Calculated properties

An atomically thin sheet of hafnium disulphide (HfS2) (biaxially strained in plane by +3%) was studied in r2SCAN meta-GGA, where its mean distance to the nearest neighbour equals 2.572 Å, its height between the outermost atoms equals 2.769 Å, its shortest distance from Hf to its first shell of neighbours equals 2.572 Å and its longest distance from Hf to its first shell of neighbours equals 2.572 Å.
ThCr2Si2-type BaCo2As2 (space group I4/mmm, no. 139) (antiferromagnetic order between adjacent (001) planes) was studied in DFT (PBE), where its density of states within about 0.4 eV of the Fermi level equals 0.791 states/eV per atom, its largest spin moment on one atom equals 0.443 μB and its energy relative to the ferromagnetic start equals 2.45 meV per Co atom.
Al1 La2 O6 Sc1 (space group C2/m, no. 12) (ε_biax = +1.5% in the (100) plane) was studied in DFT (PBEsol), where its mean electron effective mass equals 0.88 electron masses.
Within DFT (PBEsol), Cs1 I6 Pt1 Rb1 (space group F-43m, no. 216) is found to have a bulk modulus of 12 GPa.
Within r2SCAN meta-GGA, half-Heusler ScNiSb (space group F-43m) (remark: without LO-TO splitting) is found to have a highest zone-center phonon frequency of 244 cm⁻¹.
Within DFT (PBEsol), C2 Mo3 V1 (space group Pc, no. 7) (ε_biax = +1% in the (001) plane) is found to have a density of states within about 0.4 eV of the Fermi level of 0.585 states/eV per atom, an energy relative to the unstrained cell of 3.632 meV/atom and a mean in-plane stress, positive in tension of 5.106 GPa.
Within MACE-MPA-0 (machine-learned potential), Pd3 Pt1 Ru2 Si3 (space group Amm2, no. 38) (ε_biax = +1% in the (001) plane) is found to have an energy relative to the unstrained cell of 1.856 meV/atom and a mean in-plane stress, positive in tension of 2.083 GPa.
Ag10 Ba1 La1 (space group Pmmm, no. 47) was studied in PBEsol+D3(BJ), where its density of states within about 0.4 eV of the Fermi level equals 0.469 states/eV per atom.
Pb3MnNb2O9 (space group Cm) was studied in PBE+U, where its formation energy equals -2.32 eV per atom.
GeWO5 (space group I4mm) (on the lattice of SnWO5) was studied in DFT (PBE), where its computed band gap equals 0.78 eV.
C1 N2 Nb2 Ta1 (space group P3m1, no. 156) (ε_biax = +1.5% in the (0001) plane) was studied in DFT (PBEsol), where its volume equals 11.1 Å³ per atom.
In4AlP2Sb3 (space group R3m) (+2.25% biaxial strain in the (0001) plane) was studied in MACE-MPA-0 (machine-learned potential), where its energy relative to the unstrained cell equals 8.704 meV/atom and its mean in-plane stress, positive in tension equals 1.988 GPa.
Within MACE-MPA-0 (machine-learned potential), Mg5 Pb1 Se1 Te5 (space group P3m1, no. 156) is found to have a formation energy of -0.83 eV per atom.
Ni1 Pd1 Pt2 Si4 (space group Pm, no. 6) was studied in DFT (PBE), where its volume equals 14.5 Å³ per atom.
NiAg2 (space group Immm) was studied in DFT-LDA, where its volume equals 14.0 Å³ per atom.
Within DFT (PBEsol), an atomically thin sheet of Hf1 Mo1 S4 (biaxially strained in plane by +0.75%) is found to have a density of states within about 0.2 eV of the Fermi level of 0.524 states/eV per atom, an energy relative to the unstrained cell of 1.353 meV/atom and a mean in-plane stress, positive in tension of 1.014 N/m.